First-principles data

Calculations on an O atom (bonded to 2 In and 2 Zn; 3.76 Å from the defect) at interstitial H (charge -1; as H on metal; nearest metals In at 1.9 Å, Zn at 1.9 Å, In at 2.3 Å, Ga at 3.1 Å and In at 3.3 Å) in low-density a-InGaZnO4 model with ρ = 4.75 g·cm⁻³ with HSE06 on r2SCAN geometries (remark: such values missed their lab check; a learned potential made the glass; usually not the lowest form at this charge; includes a lasting rearrangement of the glass; the sign means little, as η is near 1) yield a quadrupole coupling C_Q of ¹⁷O of -3.21 MHz.